Simulation summary

Within LDA, tetragonal KNiO2 (#122) (remark: doubtful: it includes the strain energy of another functional's geometry) is found to have an E_f of -1.18 eV atom⁻¹.